## α-cristobalite SiO2(101) with 4.9 single Si-OH groups per nm², reaction O-WF5* + AlHMe2 → O-WHF4* + AlMe2F (ligand swap with a co-reactant; following O-H* + WF6 → O-WF5* + HF; the grafted W is bonded to one O of the surface), 1.63 nm² cell
transition-state theory on RPBE//r2SCAN+rVV10 results
remark: not checked against measurements; the products lie above the transition state
log10 of the surface reaction rate constant in s⁻¹, starting from the adsorbed state, at 400 °C: 5.9

## adsorbed AlCl2 on Mo(321)
r2SCAN+rVV10//rev-vdW-DF2 results
remark: the same calculation in rev-vdW-DF2 missed its lab check; some starts fell apart, so it may be short-lived
ΔE_f (vs. Al(s), HCl(g), H2(g)): -5.14 eV

## amorphous InGaZnO_x (In/Ga/Zn molar ratio 5/1/6), Zn atom (bonded to 4 O; 3.39 Å from the defect) at an O vacancy holding one H (charge +1; as H on metal; the missing O was bonded to 3 In; nearest metals In at 2.1 Å, In at 2.3 Å, In at 2.6 Å, In at 2.9 Å and In at 3.3 Å)
HSE06 on r2SCAN geometries results
remark: such values missed their lab check; a learned potential made the glass
zinc-67 quadrupolar coupling C_Q: 25.3 MHz

## amorphous indium-gallium oxide (3:1 In:Ga), In atom (bonded to 6 O at 2.07 to 2.59 Å), defect-free, quenched sample 1
r2SCAN results
remark: such values missed their lab check, which had only other elements; a learned potential made the glass
indium-115 quadrupolar coupling C_Q: 289 MHz
quadrupole asymmetry parameter η: 0.38

## CH2CHCH on the Si-terminated (111) surface of C54-phase TiSi2
r2SCAN+rVV10//rev-vdW-DF2 results
remark: the same calculation in rev-vdW-DF2 missed its lab check
energy of formation from CH4(g) and H2(g): 3.08 eV

## Ge-substituted Hf0.5Zr0.5O2 with the tetragonal P42/nmc structure and an Ge cation fraction of 9.38%, stress-free, one quasi-random Zr15Hf14Ge3O64 cell
r2SCAN+rVV10 results
volume/cation: 33.22 Å3

## surface reaction MoCl5_ads + H_ads → MoCl4_ads + HCl_ads on Si-terminated Mo5Si3(110)
harmonic transition-state theory on r2SCAN+rVV10//rev-vdW-DF2 results
remark: the same calculation in rev-vdW-DF2 missed its lab check on barriers; a bond is so stretched that an adsorbate may be little more than its pieces; only an estimate, as no saddle converged; further bonds break past the saddle
log10 of the site-normalized backward rate constant in s⁻¹ at unit coverages, 300 °C: -0.7

## germanium-doped R3m InGaZnO4 with a dopant concentration of 3.1×10²¹ cm⁻³ (25% of the indium sites), crystal with Ga and Zn in separate layers, periodic array of neutral dopants, at the undoped r2SCAN lattice, no spin-orbit coupling
LAK on r2SCAN geometries results
remark: not checked against measurements
Fermi level referenced to the CBM in the charged, jellium-compensated undoped cell with as many conduction electrons: 1.961 eV

## bare monoclinic HfO2(-111), Si atom (in C3H9Si; bonded to 3 C, and to O of the surface) of the adsorbed product of the step SiMe3Cl → SiMe3* + Cl*, coverage 0.76 per nm²
PBEsol ΔSCF on r2SCAN+rVV10 geometries results
remark: its lab check passed, but had no case like this; the product may have lower forms
Si 2p3/2 XPS binding energy referred to the vacuum level of the surface before adsorption and calibrated to a single measured peak: 105.76 eV

## underdense amorphous InGaZnO4 of density 4.75 g/cm³, O atom (bonded to 3 Ga; 2.81 Å from the defect) at an O vacancy (charge 0; the missing O was bonded to 1 Ga and 2 Zn; nearest metals Ga at 1.5 Å, Zn at 1.7 Å, Zn at 2.8 Å, In at 3.1 Å and Ga at 3.6 Å)
r2SCAN results
remark: not checked against measurements; a learned potential made the glass; with the core hole its sign may differ
initial-state O 1s core-level binding energy shift relative to the O average in the defect-free film: 0.13 eV
O 1s binding energy shift in the initial-state approximation, relative to the same atom without the defect: -0.20 eV

## one K atom on a free-standing trigonal-prismatic (1H) MoTe2 monolayer missing one Te atom from its upper face, where it lands from above
r2SCAN+rVV10 results
remark: this method missed its lab check
signed height from the midplane of the layer, positive above: 3.30 angstrom

## SiHCl on δ-Ni2Si(100), Ni-terminated, in the b < a < c axis setting
rev-vdW-DF2 results
shortest Si–Ni bond length between adsorbate and surface: 2.20 angstrom
shortest Si_ads–Si_surf distance: 2.83 angstrom
shortest H–Ni bond length between adsorbate and surface: 1.61 angstrom
r(Si–H) within the adsorbate: 1.68 angstrom
r(Si–Cl) within the adsorbate: 2.09 angstrom

## gas-phase ion-pair process e + C2F4 → CF2⁺ + CF2⁻ + e, parent molecule: tetrafluoroethylene
r2SCAN-D4//ωB97X-D3(BJ) results
remark: not checked against measurements
thermochemical threshold at 0 K: 13.78 eV

## the reaction TiNF2* + H* → TiNF* + HF* on N/Ti-terminated TiN(100)
harmonic transition-state theory on optB88-vdW//rev-vdW-DF2 results
remark: the same calculation in rev-vdW-DF2 missed its lab check on barriers; freeing the products takes more than this barrier; a reactant or product has no intact minimum
log10 of the site-normalized forward rate constant in s⁻¹ at unit coverages, 200 °C: -11.5
log10 of the site-normalized forward rate constant in s⁻¹ at unit coverages, 300 °C: -7.1
log10 of the site-normalized forward rate constant in s⁻¹ at unit coverages, 400 °C: -4.0

## reaction Mo(C6H6)* → Mo(cyclo[CCHCHCHCHCH])* + H* on Si-terminated Mo3Si(110)
RPBE//rev-vdW-DF2 results
forward barrier E_a,fwd, referenced to the adsorbed reactant: 1.85 eV

## rs-GaN with 33.3 cation% Er, stress-free, one quasi-random Ga32Er16N48 cell
PBEsol results
remark: the same calculation in r2SCAN+rVV10 missed its lab check
relative energy with respect to the wurtzite phase: 386.8 meV per formula unit

## the reaction N(CH3)2* → CH3NCH2* + H* on Co/Si-terminated CoSi(100)
RPBE//rev-vdW-DF2 results
forward barrier E_a,fwd, referenced to the adsorbed reactant: 0.93 eV

## bare W(110), reaction SiH3(NiPr2) → SiH2(NiPr2)* + H* (SiH3(NiPr2) = (diisopropylamino)silane) at a full inhibitor layer of butanethiol (bound by BuSH → C4H9* + S* + ½ H2; 2.7 per nm²), less one molecule per cell,, 1.48 nm² cell, gas at 10 Pa
transition-state theory on r2SCAN+rVV10 results
remark: not checked against measurements; from a constrained structure, not a true saddle; with estimated vibrations
log10 of the prefactor of the reaction from the adsorbed state in s⁻¹ at 250 °C: 13.1
lg(k/s⁻¹) for the reaction starting from the adsorbed state, 250 °C: 11.7

## pristine Ru(0001), tetrakis(ethylmethylamido)hafnium adsorbed on a full inhibitor layer of trimethoxy(propyl)silane (bound by Si(nPr)(OMe)3 → SiC6H15O3* + ½ H2; 1.9 per nm²), less one molecule per cell,, 1.57 nm² cell
r2SCAN+rVV10 results
remark: the inhibitors move aside, over an unknown barrier
nearest-neighbour distance from the molecule's Hf to surface Ru: 2.83 angstrom
precursor Hf height relative to the top of the undisturbed layer (highest heavy atom): -2.8 angstrom
Q_Bader(adsorbate): 0.00 e

## H2 dissociation (H2* → 2 H*) on Rh(111) with 3.0 preadsorbed CH2CHCH2 per nm², 1.01 nm² cell
optB88-vdW//rev-vdW-DF2 results
remark: not checked against measurements; an adsorbed state may be short-lived; it may split as it lands
energy change of the surface reaction, each species adsorbed on its own: -0.64 eV

## pristine Cu(111), reaction RuCp2 → C10H9Ru* + H* (by C-H scission; RuCp2 = bis(cyclopentadienyl)ruthenium) at a full inhibitor layer of 3-hexyne (bound by hexyne → C6H9* + ½ H2; 2.7 per nm²), 1.48 nm² cell
r2SCAN+rVV10 results
remark: not checked against measurements; the inhibitors move aside, over an unknown barrier
reaction energy before product desorption, relative to the separated reactants: 0.35 eV

## Cl_i in a-In-Zn-O (In:Zn = 5:1), at a site where it rests at charge -1 as a chloride ion, with Cl bonded to In at 2.45 Å, In at 2.56 Å, Fermi level at the conduction band minimum, against ½Cl2
DD-PBE0 results
remark: a learned potential made the glass; not checked against measurements; one site in one model
formation energy of the defect in the -1 charge state: -0.56 eV

## the reaction H2* → 2 H* on Al-terminated θ-CuAl2(001) precovered with 2.7 (Cp) per nm², 1.83 nm² cell
rev-vdW-DF2 results
remark: this method missed its lab check on clean surfaces' barriers; the clean surface's cell may differ in width
change in transition-state energy from the clean surface, with both energies relative to the gas: 0.40 eV

## gaseous RuCl(OH), name: chloro(hydroxo)ruthenium
ωB97M-V//ωB97X-D3(BJ) results
Ru 4d contribution to the hole orbital after ionisation without geometry relaxation: 100 %
r.m.s. radius of the orbital that loses an electron on vertical ionisation: 1.0 angstrom

## gas-phase dissociative electron attachment e⁻ + dmp → (CH3)2NCH2CH2 + CH2⁻, parent molecule: 3-dimethylaminopropyl radical
ωB97M-V//ωB97X-D3(BJ) results
remark: not checked against measurements
thermochemical threshold at 0 K: 3.57 eV

## the reaction Ta(N(CH3)2)(NH)* → Ta(NH)* + N(CH3)2* on ε-TaN(10-11)
non-spin-polarized r2SCAN+rVV10//rev-vdW-DF2 results
remark: the same calculation in rev-vdW-DF2 missed its lab check; these minima needn't be the lowest
activation barrier of the forward step, referenced to the local minimum just before the saddle point: 0.807 eV
reverse barrier from the local minimum just after the transition state: 0.336 eV

## amorphous Al2O3 with 7.2 OH groups/nm², Cl atom (bonded to In; Cl-In 2.36 Å) of intact adsorbed InCl3, coverage 0.90 per nm²
HSE06 ΔSCF on r2SCAN+rVV10 geometries results
remark: its lab check passed, but had no case like this; one small patch, and a learned potential made the glass; the surface is metastable, as it has a lower form; a bond of the surface opens
Cl 2p3/2 XPS binding energy referred to the vacuum level of the surface before adsorption and calibrated to a single measured peak: 202.97 eV

## H2O adsorbed on hydroxylated wurtzite ZnO(10-10), with 3.0 terminal OH, 3.0 bridging OH and 3.0 H2O per nm², coverage 0.75 per nm², intact
r2SCAN+rVV10 results
remark: not checked against measurements
adsorbate binding energy E_b (more negative = stronger binding): -0.66 eV

## amorphous InGaZnO_x (In/Ga/Zn molar ratio 1/3/2), O atom (bonded to 1 In and 2 Ga; 2.48 Å from the defect) at an O vacancy (charge +2; the missing O was bonded to 1 In, 1 Ga and 1 Zn; nearest metals In at 2.4 Å, Zn at 2.4 Å, Ga at 3.2 Å, Ga at 3.3 Å and In at 3.4 Å)
HSE06 on r2SCAN geometries results
remark: such values missed their lab check; a learned potential made the glass; includes a lasting rearrangement of the glass
electric quadrupole coupling constant C_Q of the O-17 nucleus: 6.88 MHz

## gas-phase reaction Fe(EtCp)2 → Fe(EtCp) + EtCp
a collision-limit estimate on ωB97M(2)//PBE0-D3(BJ) results
remark: not checked against measurements; far from the other functionals; a ground state's spin is unsure
upper-limit estimate of log10(k_∞ / s⁻¹) at T = 200 °C: -46.2
upper-limit estimate of log10(k_∞ / s⁻¹) at T = 300 °C: -34.2
upper-limit estimate of log10(k_∞ / s⁻¹) at T = 400 °C: -25.8

## a free-standing (210) film of 8 cation layers cut from antipolar orthorhombic (Pbca) ZrO2, indexed on a 10.1 × 5.3 × 5.1 Å cell, bare
r2SCAN+rVV10 results
remark: not checked against measurements
avg. bond length (cation layer no. 1 from the surface, top/bottom avg.): 2.076 angstrom
avg. bond length (cation layer no. 2 from the surface, top/bottom avg.): 2.146 angstrom
avg. bond length (cation layer no. 3 from the surface, top/bottom avg.): 2.146 angstrom
avg. bond length (cation layer no. 4 from the surface, top/bottom avg.): 2.150 angstrom

## bare Cu(111) versus methylated amorphous SiO2 (a model of SiOCH), with 2.8 Si-CH3 and 1.4 OH per nm², initial uptake of bis(ethylcyclopentadienyl)ruthenium after the inhibitor pivalic acid (100 Pa; a layer with a one-molecule gap in each cell wherever it stays), precursor at 10 Pa
transition-state theory on optB88-vdW//r2SCAN+rVV10 (no better than guessing on published processes) results
remark: r2SCAN+rVV10 missed its lab check on sticking probabilities; first steps on ideal surfaces, not a film's selectivity; one patch of a glass that a learned potential made; the limits are for a further step that takes 1 s or no time; the slab may have a lower form; this approach missed its lab check on selectivity; uptake on Cu(111) is rough; uptake on SiOCH may be too high
lower limit of the common logarithm of the Cu(111)-to-SiOCH uptake-rate ratio at 150 °C: 5.7
log10(uptake rate on Cu(111) / uptake rate on SiOCH) at 150 °C, upper limit: 9.4